Simulation summary

## BiTiScLaO6 (space group Pm, #6)
DFT (PBEsol) results
remark: doubtful: the cell and its end members may not have kept one structure
enthalpy of mixing ΔH_mix from the Pmm2 end members LaSc2BiO6 and LaTi2BiO6: -8.146 meV atom⁻¹